[rev-vdW-DF2] MnCrW2 (space group #225): cell volume per atom = 13.4 Å³/atom
[PBEsol+DMFT] AuNi4Tb (space group #216) (remark: 4f levels left out): computed electronic band gap = 0.00 eV
[PET-OMat-S (machine-learned potential)] Sr4BiSbBr2 (space group P21/m): heat of formation = -1.44 eV atom⁻¹
[SCAN+rVV10] InLa2Te (space group #166): cell volume per atom = 34.5 Å³/atom
[PBEsol] ZnIn2SiO4 (space group #12), biaxially strained by +3% in the (001) plane: optical reflectivity at a wavelength of 589 nm = 45.18 %, real part of the complex refractive index at 589 nm = 2.857, extinction coefficient k at 589 nm = 2.443, real part of the complex refractive index at 193 nm = 1.547, extinction coefficient k at 193 nm = 0.927
[r2SCAN] Ti2PdNiSi4 (space group Pm): cell volume per atom = 13.6 Å³/atom
[MACE-MPA-0 (machine-learned potential)] AlAu2Zr (space group #194): shear modulus (VRH average) = 55.32 GPa, Young's modulus (Voigt–Reuss–Hill average) = 145.9 GPa, stiffness matrix element C11 = 205.9 GPa, stiffness matrix element C12 = 116.1 GPa, stiffness matrix element C13 = 78.22 GPa, stiffness matrix element C33 = 253.1 GPa
[PBEsol] Cd2Mg2Se3Te (space group #5): computed electronic band gap = 1.36 eV
[PBEsol] Ni3Sb4 (space group C2/m), at 7.5 GPa: cell volume per atom = 17.2 Å³/atom
[r2SCAN] SnNiLuLi (space group #216): computed electronic band gap = 0.48 eV
[HSE03+SOC] Hf3Zr3PdSb2 (space group P-62m): density of electronic states g(E) within roughly 0.2 eV on either side of the Fermi level = 0.504 states/eV per atom
[PBEsol] Zn3CoBa (space group #221): density of electronic states g(E) within roughly 0.2 eV on either side of the Fermi level = 0.505 states/eV per atom